Computed values

Ga3Zn4PdLa2 (P-4m2) by rev-vdW-DF2 => N(E) within ~0.4 eV of EF 0.444 states/eV per atom
Ag6Cu (R-3) by r²SCAN => lattice constant a 7.565 Å, lattice parameter c 6.994 Å
InGa2AlP4 (Pmm2), neutral P-on-In antisite, 32-atom cell, from the pure elements by HSE06 (remark: doubtful: it includes the strain energy of another functional's geometry) => defect formation energy 2.74 eV
Sn4Pt3 (R-3m), neutral missing tin atom (6-fold site), 28-site supercell, μ_Sn at the Sn-rich limit by MS1 (remark: doubtful: it includes the strain energy of another functional's geometry) => defect formation energy 2.67 eV
Au4Ta (I4/m) by BEEF-vdW => N(E) within ~0.4 eV of EF 0.711 states/eV per atom
NbTa2Sc3C6 (C2/m), (0 1 0) surface plane, 14.3 Å thick film by PBEsol => electron work function 3.85 eV
LiRbTeCl6 (P312) by optB88-vdW => conduction-band effective mass 1.76 m0
GaCrNbC (P63mc), (11-20) surface plane, 4.5 Å thick film by PBEsol => nearest-neighbor distance averaged over all atoms 2.105 Å, height difference between the highest and lowest nuclei in the film 3.056 Å, shortest interatomic distance 1.912 Å
CrNaF6 (Fm-3m) by BLYP => spin polarization around the Fermi energy 99.74 %, largest single-site spin moment (m_max) 0.949 μ_B
InPt2Ca2 (C2/c), (0 1 0) surface plane, 11.3 Å thick film by r²SCAN => electron work function 3.36 eV
SnNiSrGe2 (I4mm), neutral tin-on-germanium antisite defect, supercell of 25 atoms by HSE06 => N(E) within ~0.4 eV of EF 0.297 states/eV per atom
CaCu2O3 (Pmmn), Li substituting for Ca, 1 in 8 by r²SCAN => energy of substitution 2.93 eV
Zr3C2N (P-3m1), (10-10) surface plane, 5.7 Å thick film by HSE06 => electron work function 4.10 eV
TiHfN2 (P-3m1), substitutional tantalum on the hafnium site (site 2 of 2), 11.1% Ta doping by PBEsol => N(E) within ~0.4 eV of EF 0.367 states/eV per atom
Ag2SiS3 (Cmc21) by PBEsol => polycrystalline shear wave velocity 1.957 km/s, elastic Debye temperature θD 240.0 K
Mo3Ta5 (I4mm), substitutional zirconium on the tantalum site (site 1 of 4), 1 in every 20 substituted by PET-OMat-S (machine-learned potential) => energy of substitution 0.56 eV